First-principles data

Within DFT-PBEsol, NiFeMn2(100) (No. 119) (7.0 Å thick film) (remark: doubtful) is found to have a net magnetization of 1.33 μB/atom. The (101) surface of La5Ga4Al (P4/mmm) (3.6 Å film) was studied in DFT-PBEsol (remark: doubtful), where its near-Fermi-level density of states (DOS, window half-width ≈ 0.2 eV) equals 1.353 states/eV per atom. Within DFT (r2SCAN), the Sn_{W} defect in alpha-WP2 (substitution level 1/12) is found to have a near-Fermi-level density of states (DOS, window half-width ≈ 0.4 eV) of 0.328 states/eV per atom. Within DFT-PBEsol, the neutral V_{Se} defect (next to 3 Cr and 1 Cu) in Cr3Cu2SbSe8 (No. 166) (supercell size: 28 atoms, reference: pure elements) is found to have a ΔEf of 2.47 eV. The neutral V_{Zn} defect (site 3 of 3) in Zn3Cd2MgSe6 (No. 8) (supercell size: 36 atoms, reference: pure elements) was studied in DFT (r2SCAN), where its ΔEf equals 3.88 eV. The Ti_{Y} defect in GaYN2 (No. 156) (substitution level 1/9) was studied in DFT-PBEsol, where its calculated maximum bandgap in the neighbourhood of the Fermi energy equals 0.917 eV and its calculated ε(lowest unoccupied) − ε(highest occupied) equals 0.000 eV. Within DFT (r2SCAN), Sn2ZnBeAs4(100) (No. 82) (5.7 Å thick film) is found to have an electron affinity (EA) of 4.12 eV. Within PET-OMAD-S (machine-learned potential), CuLi2SbS4 (No. 7) is found to have a formation energy of -0.65 eV atom⁻¹. Within r²SCAN+D3(BJ), AlTi2(001) (No. 62) (12.6 Å thick film) is found to have a near-Fermi-level density of states (DOS, window half-width ≈ 0.2 eV) of 0.839 states/eV per atom. Within DFT-PBEsol, Ba2SrAg6 (P6/mmm) is found to have a near-Fermi-level density of states (DOS, window half-width ≈ 0.4 eV) of 0.399 states/eV per atom, a G_VRH of 17.04 GPa, an E_Hill of 44.76 GPa, a c11 of 79.77 GPa, a c12 of 47.83 GPa and a c13 of 26.90 GPa. Within SevenNet-l3i5 (machine-learned potential), O substituting for N (site 2 of 8) in In5Ga2AlN8 (P3m1) (1 in 24) is found to have a substitution energy of -2.44 eV. A neutral Zn-on-Te antisite (site 5 of 5) in Mg2Zn4SeTe5 (P3m1) (36-atom cell) was studied in DFT (LDA), where its calculated ε(lowest unoccupied) − ε(highest occupied) equals 0.000 eV. SnHg4Sr6Ge3 (No. 5) was studied in DFT-PBEsol, where its Sn–neighbour distance averaged over the 2 closest atoms equals 2.812 Å and its Ge–neighbour distance averaged over the 2 closest atoms equals 2.673 Å. Within DFT-PBEsol, AlCu2Ti (No. 194) is found to have a lowest ω_opt(Γ) (< 0 if imaginary) of 113.3 cm⁻¹. Within HSE03, the (010) surface of Rb2Pd3S4 (Fddd) (10.7 Å film) (remark: doubtful: it includes the strain energy of another functional's geometry) is found to have a surface energy γ of 0.88 J/m2. Cu2HgSnSe2Te2 (C2) was studied in DFT (r2SCAN), where its near-Fermi-level density of states (DOS, window half-width ≈ 0.4 eV) equals 0.127 states/eV per atom.